DFT results

[PBEsol] TaNb4Se2S2 (space group C2/m, monoclinic), (0 0 1) surface plane, t_film = 20.8 Å: DOS within ~0.2 eV of EF = 0.511 states/eV per atom